Q: What does r2SCAN with HSE06 band edges give for niobium incorporated on the hafnium sublattice (NbHf) in calcium aluminum hafnium oxide Ca$_{2}$Al$_{2}$Hf$_{2}$O$_{9}$ (#60)?
A: The no. of unpaired electrons for defect charge -3 is 2.

Task: estimate the r²SCAN result for CrPd3Pt4 (I4/mmm).
Answer: principal component of the electric field gradient at the platinum site -2.80 ×10²¹ V/m² and (V$_{xx}$ − V$_{yy}$)/V$_{zz}$ at the Pt site 0.06

Task: estimate the r²SCAN result for HgCd(SeCN)4 (I-4).
Answer: principal component of the electric field gradient at the carbon site -3.85 ×10²¹ V/m²

Task: estimate the r²SCAN result for the La-In-Al compound La$_{5}$InAl$_{2}$ (#140).
Answer: highest pure quadrupole resonance frequency of aluminum 0.386 MHz

Q: What does r²SCAN give for Sc2Pt3AuSi4 (P-4m2)?
A: The principal component of the electric field gradient at the gold site is -4.26 ×10²¹ V/m² and the (V$_{xx}$ − V$_{yy}$)/V$_{zz}$ at the Au site is 0.00.

Q: What does r2SCAN+rVV10 give for Rb$_{6}$AuBr$_{3}$Cl$_{2}$ (#12)?
A: The principal component of the electric field gradient at the gold site is 1.30 ×10²¹ V/m², the (V$_{xx}$ − V$_{yy}$)/V$_{zz}$ at the Au site is 0.50, the magnitude of e²qQ/h at the Au site is 17.2 MHz and the highest pure quadrupole resonance frequency of gold is 8.96 MHz.

Q: What does r²SCAN give for Mg2Ni3IrSi4 (P-4m2)?
A: The principal component of the electric field gradient at the iridium site is 8.44 ×10²¹ V/m² and the (V$_{xx}$ − V$_{yy}$)/V$_{zz}$ at the Ir site is 0.00.

Task: estimate the r²SCAN result for the Ca-Pt-In compound CaPt$_{4}$In (#216).
Answer: principal component of the electric field gradient at the platinum site -27.1 ×10²¹ V/m² and (V$_{xx}$ − V$_{yy}$)/V$_{zz}$ at the Pt site 0.00

Q: What does r2SCAN + SOC give for CuMnS2 (I-42d)?
A: The anisotropy constant K is -0.0041 MJ/m³ and the magnetic anisotropy ΔE is -0.0019 meV per magnetic atom.

Q: What does r2SCAN+rVV10 give for YAuTe2 (Cm)?
A: The principal component of the electric field gradient at the gold site is 30.8 ×10²¹ V/m², the (V$_{xx}$ − V$_{yy}$)/V$_{zz}$ at the Au site is 0.15, the magnitude of e²qQ/h at the Au site is 408 MHz and the highest pure quadrupole resonance frequency of gold is 205 MHz.

Q: What does r²SCAN give for the gold zirconium nitride AuZr$_{4}$N$_{3}$ (#194)?
A: The principal component of the electric field gradient at the gold site is -46.4 ×10²¹ V/m², the (V$_{xx}$ − V$_{yy}$)/V$_{zz}$ at the Au site is 0.00, the magnitude of e²qQ/h at the Au site is 614 MHz and the highest pure quadrupole resonance frequency of gold is 307 MHz.

Q: What does r2SCAN+rVV10 with HSE06 band edges give for the 1L PbI$_{2}$/Pd(111) interface (remark: the sheet didn't stay whole; this method failed a lab check: a barrier's change between two contacts, against spectra)?
A: The electron barrier height is 0.67 eV.